First-principles data

## β-Si<sub>3</sub>N<sub>4</sub>(0001) with NH<sub>2</sub> and NH coverages of 6.0 and 6.0 nm⁻², band of the wag of NH2 bonded to Hf and Si (the highest in wavenumber of 3 such; one mode per cell) at the reacting site after the step N-HfCl3* + N2H4 → N-HfCl2(NHNH2)* + HCl (earlier: HfCl4 binds at N-H and loses Cl as HCl), simulation cell of 1.5 nm²
r2SCAN+rVV10 results
remark: such values missed their lab check in r2SCAN+rVV10; the product may have lower forms
harmonic wavenumber: 922 cm-1

## a-SiO<sub>2</sub> surface at a coverage of 4.1 OH/nm², band of the bend of OH bonded to Mo and Si (one mode per cell) at the reacting site before the step O-H* + O-MoOCl3* → (O)2MoOCl2* + HCl (earlier: MoOCl4 binds at O-H and loses Cl as HCl), simulation cell of 1.5 nm²
DFT-PBEsol results
remark: such values missed their lab check in r2SCAN+rVV10; one small patch, and a learned potential made the glass
harmonic wavenumber: 1185 cm-1

## hydroxylated (-111)-oriented monoclinic HfO<sub>2</sub> surface with 2.3 × 10¹⁴ terminal and 2.3 × 10¹⁴ bridging OH per cm², band of the antisymmetric C-H stretch of CH3 bonded to In (4 modes per cell) at the reacting site after the step O-H* + InMe3 → O-InMe2* + CH4, simulation cell of 1.3 nm²
DFT-PBEsol results
remark: such values missed their lab check in r2SCAN+rVV10; another conformer than in r2SCAN+rVV10; noisy force constants; the product may have lower forms
harmonic wavenumber (intensity-weighted mean): 3051 cm-1